{"formula": "Cr3 Mg2 S8 V1", "sg": "R-3m", "xc": "r2SCAN", "hull distance [meV/atom]": 19, "cohesive energy per atom [eV atom⁻¹]": 4.27, "density [g/cm³]": 3.20}